- Ca2MgCdO4 in Cmmm, orthorhombic: SG4 shear modulus (Hill average) 77.26 GPa, Young's modulus (Hill average) 192.6 GPa, highest zone-centre vibration of the computed cell 516.7 cm⁻¹, energy of mixing from Mg3CdO4 and Ca3CdO4 in the Cmmm structure 40.90 meV/atom, Poisson's ratio (Hill average) 0.246, longitudinal speed of sound in a polycrystal 6.995 km/s
- CaMg6In2 in P4/mmm, tetragonal: PET-OMat-S (machine-learned potential) shear modulus (Hill average) 13.71 GPa, Young's modulus (Hill average) 36.32 GPa, elastic constant C11 40.97 GPa, elastic constant C12 31.03 GPa, elastic constant C13 27.55 GPa, elastic constant C33 58.82 GPa
- Mg2Sc2Au2AgZn in P-4m2: PET-MAD-S 1.6 (machine-learned potential) shear modulus (Hill average) 28.16 GPa, Young's modulus (Hill average) 75.45 GPa, elastic constant C11 128.6 GPa, elastic constant C12 36.29 GPa, elastic constant C13 69.76 GPa, elastic constant C33 96.71 GPa
- In4P2AsSb in P3m1, trigonal: vdW-DF2 shear modulus (Hill average) 19.93 GPa, Young's modulus (Hill average) 50.80 GPa, elastic constant C11 65.57 GPa, elastic constant C12 27.70 GPa, elastic constant C13 18.09 GPa, elastic constant C33 79.04 GPa
- CuSiAsTe in R3m, rhombohedral: SevenNet-0 (machine-learned potential) shear modulus (Hill average) 9.59 GPa, Young's modulus (Hill average) 27.25 GPa, elastic constant C11 63.40 GPa, elastic constant C12 47.09 GPa, elastic constant C13 51.60 GPa, elastic constant C33 102.2 GPa
- BiSeO in I4/mmm: PET-OMat-S (machine-learned potential) shear modulus (Hill average) 15.87 GPa, Young's modulus (Hill average) 44.17 GPa, elastic constant C11 114.1 GPa, elastic constant C12 67.72 GPa, elastic constant C13 38.38 GPa, elastic constant C33 101.4 GPa
- Ta2NbN3 in Amm2: SevenNet-0 (machine-learned potential) shear modulus (Hill average) 152.1 GPa, Young's modulus (Hill average) 395.8 GPa, Poisson's ratio (Hill average) 0.301, longitudinal speed of sound in a polycrystal 6.539 km/s, transverse speed of sound in a polycrystal 3.490 km/s, elastic Debye temperature 521.8 K
- BaMgAuGa2 in Imm2, orthorhombic: PET-OMat-S (machine-learned potential) shear modulus (Hill average) 18.96 GPa, Young's modulus (Hill average) 50.08 GPa, Poisson's ratio (Hill average) 0.321, longitudinal speed of sound in a polycrystal 3.254 km/s, transverse speed of sound in a polycrystal 1.673 km/s, elastic Debye temperature 192.3 K
- MnSnF6 in Fm-3m, cubic: DFT-PBEsol (remark: not the ground state) shear modulus (Hill average) 28.34 GPa, Young's modulus (Hill average) 75.87 GPa, elastic constant C11 173.5 GPa, elastic constant C12 30.77 GPa, elastic constant C44 13.53 GPa, largest spin moment on one atom 4.304 μB
- MgLaYAl in F-43m: MACE-MPA-0 (machine-learned potential) shear modulus (Hill average) 30.44 GPa, Young's modulus (Hill average) 75.80 GPa, elastic constant C11 71.36 GPa, elastic constant C12 38.64 GPa, elastic constant C44 46.08 GPa, Poisson's ratio (Hill average) 0.245
- Cs4AuCl3 in Pm-3m, cubic: BEEF-vdW shear modulus (Hill average) 5.46 GPa, Young's modulus (Hill average) 13.91 GPa, elastic constant C11 23.98 GPa, elastic constant C12 3.47 GPa, elastic constant C44 3.48 GPa, highest zone-centre vibration of the computed cell 91.86 cm⁻¹
- GdTeF in P4/nmm: SevenNet-l3i5+D3(BJ) (machine-learned potential) shear modulus (Hill average) 31.71 GPa, Young's modulus (Hill average) 84.34 GPa, elastic constant C11 124.9 GPa, elastic constant C12 78.56 GPa, elastic constant C13 66.87 GPa, elastic constant C33 89.25 GPa
- CsK2InCl6 in R3, rhombohedral: DFT-PBEsol shear modulus (Hill average) 5.23 GPa, Young's modulus (Hill average) 14.12 GPa, elastic constant C11 24.62 GPa, elastic constant C12 15.16 GPa, elastic constant C13 11.90 GPa
- BiScO3 in R3c: DFT-PBEsol shear modulus (Hill average) 49.45 GPa, Young's modulus (Hill average) 129.3 GPa, elastic constant C11 214.3 GPa, elastic constant C12 117.5 GPa, elastic constant C13 61.36 GPa, elastic constant C33 142.4 GPa
- AuSbAs2 in I-42d: MACE-MPA-0 (machine-learned potential) shear modulus (Hill average) 8.89 GPa, Young's modulus (Hill average) 25.31 GPa, elastic constant C11 61.71 GPa, elastic constant C12 51.82 GPa, elastic constant C13 51.42 GPa, elastic constant C33 66.37 GPa
- TiFeCo3Au in R3m, rhombohedral: MACE-MPA-0 (machine-learned potential) shear modulus (Hill average) 75.07 GPa, Young's modulus (Hill average) 199.3 GPa, highest zone-centre vibration of the computed cell 280.0 cm⁻¹, energy of mixing from TiCo4Au and TiFe4Au in the F-43m structure -23.08 meV/atom, Poisson's ratio (Hill average) 0.328, longitudinal speed of sound in a polycrystal 5.345 km/s
- Ru3As2P10 in P1, triclinic: DFT-PBEsol shear modulus (Hill average) 102.4 GPa, Young's modulus (Hill average) 251.4 GPa, highest zone-centre vibration of the computed cell 506.1 cm⁻¹, energy of mixing from RuP4 and RuAs4 in the P-1 structure 19.19 meV/atom, Poisson's ratio (Hill average) 0.228, longitudinal speed of sound in a polycrystal 7.389 km/s
- Hf4AuGeC2 in P-6m2: DFT-PBEsol shear modulus (Hill average) 79.83 GPa, Young's modulus (Hill average) 207.1 GPa, elastic constant C11 289.6 GPa, elastic constant C12 103.2 GPa, elastic constant C13 111.3 GPa, elastic constant C33 298.5 GPa
- LaTi2Ga4 in I4/mmm: PET-OMat-S (machine-learned potential) shear modulus (Hill average) 37.34 GPa, Young's modulus (Hill average) 97.31 GPa, elastic constant C11 143.6 GPa, elastic constant C12 58.06 GPa, elastic constant C13 59.89 GPa, elastic constant C33 105.6 GPa
- YAuAgMg in F-43m, cubic: PET-OMat-S (machine-learned potential) shear modulus (Hill average) 11.74 GPa, Young's modulus (Hill average) 33.38 GPa, elastic constant C11 87.57 GPa, elastic constant C12 62.57 GPa, elastic constant C44 11.26 GPa, Poisson's ratio (Hill average) 0.421
- In5PN2Sb2 in C2/m, monoclinic: PET-OMat-S (machine-learned potential) shear modulus (Hill average) 17.70 GPa, Young's modulus (Hill average) 48.26 GPa, Poisson's ratio (Hill average) 0.363, longitudinal speed of sound in a polycrystal 3.459 km/s, transverse speed of sound in a polycrystal 1.604 km/s, elastic Debye temperature 194.5 K
- InGe2NbO8 in I-4m2, tetragonal: PET-OMat-S (machine-learned potential) shear modulus (Hill average) 70.17 GPa, Young's modulus (Hill average) 187.1 GPa, elastic constant C11 312.0 GPa, elastic constant C12 79.78 GPa, elastic constant C13 133.1 GPa, elastic constant C33 393.8 GPa
- MgBeCu2F8 in P-1, triclinic: DFT-PBEsol shear modulus (Hill average) 39.04 GPa, Young's modulus (Hill average) 101.3 GPa, highest zone-centre vibration of the computed cell 608.7 cm⁻¹, largest spin moment on one atom 0.764 μB, Poisson's ratio (Hill average) 0.298, longitudinal speed of sound in a polycrystal 5.668 km/s
- MgSiO3 in R32, rhombohedral: rigid-ion Morse (force field) shear modulus (Hill average) 75.23 GPa, Young's modulus (Hill average) 202.1 GPa, elastic constant C11 340.0 GPa, elastic constant C12 177.6 GPa, elastic constant C13 110.5 GPa, elastic constant C33 457.0 GPa [expt.: MgSiO3 (orthorhombic perovskite, Pnma): shear modulus 184 GPa; MgSiO3 (phase not stated): Young's modulus 90 GPa (ceramic)]
- LaCo2SiAs in I4mm: PET-OMat-S (machine-learned potential) shear modulus (Hill average) 63.94 GPa, Young's modulus (Hill average) 160.5 GPa, elastic constant C11 203.6 GPa, elastic constant C12 58.99 GPa, elastic constant C13 82.47 GPa, elastic constant C33 136.4 GPa
- MoCuAl4 in R-3m, rhombohedral: PET-MAD-S 1.6 (machine-learned potential) shear modulus (Hill average) 25.99 GPa, Young's modulus (Hill average) 71.90 GPa, elastic constant C11 116.2 GPa, elastic constant C12 89.52 GPa, elastic constant C13 98.23 GPa, elastic constant C33 126.3 GPa
- Ni9CuAg2 in C2/m, monoclinic: EAM (force field) shear modulus (Hill average) 44.45 GPa, Young's modulus (Hill average) 119.0 GPa, highest zone-centre vibration of the computed cell 287.9 cm⁻¹, energy of mixing from Ni3Cu and Ni3Ag in the R-3m structure 10.72 meV/atom, Poisson's ratio (Hill average) 0.339, longitudinal speed of sound in a polycrystal 4.467 km/s
- NaKInGaF6 in F-43m, cubic: PET-MAD-S 1.6 (machine-learned potential) shear modulus (Hill average) 22.39 GPa, Young's modulus (Hill average) 58.43 GPa, highest zone-centre vibration of the computed cell 532.5 cm⁻¹, Poisson's ratio (Hill average) 0.305, longitudinal speed of sound in a polycrystal 4.380 km/s, transverse speed of sound in a polycrystal 2.320 km/s
- TlMgZnBO3Br2 in R3: SevenNet-l3i5 (machine-learned potential) shear modulus (Hill average) 11.90 GPa, Young's modulus (Hill average) 31.82 GPa, elastic constant C11 77.31 GPa, elastic constant C12 32.79 GPa, elastic constant C13 19.49 GPa, elastic constant C33 31.40 GPa
- K3TlIn2I6 in Cm, monoclinic: SevenNet-l3i5 (machine-learned potential) shear modulus (Hill average) 4.10 GPa, Young's modulus (Hill average) 11.09 GPa, highest zone-centre vibration of the computed cell 109.4 cm⁻¹, energy of mixing from KTlI2 and KInI2 in the R3m structure -0.698 meV/atom, Poisson's ratio (Hill average) 0.353, longitudinal speed of sound in a polycrystal 2.131 km/s
- BeCu2 in I4/mmm, tetragonal: PET-OMat-S (machine-learned potential) shear modulus (Hill average) 57.40 GPa, Young's modulus (Hill average) 152.0 GPa, elastic constant C11 182.0 GPa, elastic constant C12 119.0 GPa, elastic constant C13 129.6 GPa, elastic constant C33 173.4 GPa
- BAl2P2Sb in P3m1, trigonal: PET-MAD-S 1.6 (machine-learned potential) shear modulus (Hill average) 52.52 GPa, Young's modulus (Hill average) 130.3 GPa, elastic constant C11 162.1 GPa, elastic constant C12 46.70 GPa, elastic constant C13 37.16 GPa, elastic constant C33 187.3 GPa